Calculated properties

* In$_{2}$AuTi [P4/mmm], substitutional Pb impurity at the In site (PbIn), 1 in 16: r2SCAN density of states within about 0.4 eV of the Fermi level 0.512 states/eV per atom
* ZnCu$_{2}$Au [P4/mmm], substitutional Li impurity at the Zn site (LiZn), 1 in 8: r2SCAN density of states within about 0.4 eV of the Fermi level 0.286 states/eV per atom
* MgTi2Sn [P4/mmm], neutral Mg vacancy, 32-atom cell: r²SCAN+SOC density of states within about 0.4 eV of the Fermi level 0.933 states/eV per atom
* Sc2HfS4 [Cmmm], neutral Sc vacancy, 28-atom cell: HSE06 density of states within about 0.4 eV of the Fermi level 0.277 states/eV per atom
* BiSn$_{2}$Ba$_{3}$O$_{9}$ [P$\bar{3}$m1]: LDA density of states within about 0.4 eV of the Fermi level 0.087 states/eV per atom
* Cu$_{2}$FeSr$_{3}$O$_{9}$ [P$\bar{3}$]: LDA density of states within about 0.4 eV of the Fermi level 0.614 states/eV per atom, spin polarisation near the Fermi level -14.80 %, largest spin moment on one atom 2.341 μB
* FeV$_{3}$Ti$_{2}$ [R$\bar{3}$m], neutral vacant Ti site (Va$_\text{Ti}$), 24-atom cell: HISS density of states within about 0.4 eV of the Fermi level 0.635 states/eV per atom
* Al$_{9}$Hf$_{2}$Sc [P4/mmm]: MVS density of states within about 0.4 eV of the Fermi level 0.336 states/eV per atom
* GaCu$_{2}$Y$_{3}$Mg$_{3}$ [P$\bar{6}$2m], substitutional Li impurity at the Mg site (LiMg), 1 in 9: PBEsol density of states within about 0.4 eV of the Fermi level 0.729 states/eV per atom
* CoSi4 [I4/mmm], Zn substituting for Co, 1 in 5: N12 density of states within about 0.4 eV of the Fermi level 0.347 states/eV per atom
* ordered MoVS$_{2.5}$Te$_{1.5}$ [P3m1], neutral vacant Te site (Va$_\text{Te}$) (site 1 of 3), 36-atom cell: r²SCAN+rVV10 density of states within about 0.4 eV of the Fermi level 0.334 states/eV per atom, spin polarisation near the Fermi level -3.08 %, net spin moment of the cell 6.007 μB, largest spin moment on one atom 1.143 μB
* Y8Ru [P-62m], neutral Y vacancy (14-fold site), 27-atom cell: HSEsol density of states within about 0.4 eV of the Fermi level 0.970 states/eV per atom
* Cu$_{3}$AsS$_{4}$ [P$\bar{4}$3m], neutral Zn interstitial (Zn$_\text{i}$), 32-atom cell: AM05 (remark: doubtful: a label or description may not fit the structure that was computed) density of states within about 0.4 eV of the Fermi level 0.318 states/eV per atom
* Al$_{3}$Pd$_{2}$U [P6/mmm], neutral vacant Al site (VAl), 36-atom cell: BEEF-vdW (remark: not the ground state) density of states within about 0.4 eV of the Fermi level 1.036 states/eV per atom, spin polarisation near the Fermi level 54.74 %, net spin moment of the cell 14.48 μB, largest spin moment on one atom 2.285 μB
* Nb6MoSn [Pm-3], Pb substituting for Sn, 1 in 4: r2SCAN density of states within about 0.4 eV of the Fermi level 0.694 states/eV per atom
* NiZr$_{2}$AsP [P6$_{3}$/mmc], neutral Ni on the As site (NiAs), 30-atom cell: HSE06 density of states within about 0.4 eV of the Fermi level 0.330 states/eV per atom
* RhMg$_{2}$Sr [R3m], substitutional Ca impurity at the Mg site (CaMg) (site 1 of 2), 1 in 16: HSE06 density of states within about 0.4 eV of the Fermi level 0.398 states/eV per atom
* Heusler TiCu2In [Fm-3m], neutral Ti-on-Cu antisite, 32-atom cell: PBEsol density of states within about 0.4 eV of the Fermi level 0.581 states/eV per atom
* C15 Mo$_{2}$Zr: WC density of states within about 0.4 eV of the Fermi level 0.645 states/eV per atom
* Al$_{2}$Zn$_{2}$La [I4/mmm]: PBEsol density of states within about 0.4 eV of the Fermi level 0.322 states/eV per atom
* SnGe5C2 [Cm]: r2SCAN density of states within about 0.4 eV of the Fermi level 0.039 states/eV per atom
* Co$_{2}$CeP$_{2}$ [I4/mmm]: PBEsol density of states within about 0.4 eV of the Fermi level 1.290 states/eV per atom, spin polarisation near the Fermi level -9.44 %, largest spin moment on one atom 0.657 μB
* TiV2 [Fd-3m]: OFR2 density of states within about 0.4 eV of the Fermi level 2.255 states/eV per atom
* VHf$_{3}$C$_{4}$ [Pm$\bar{3}$m], substitutional Mn impurity at the Hf site (Mn$_\text{Hf}$), 1 in 12: PBEsol density of states within about 0.4 eV of the Fermi level 0.314 states/eV per atom, spin polarisation near the Fermi level -4.98 %, net spin moment of the cell 2.411 μB, largest spin moment on one atom 2.222 μB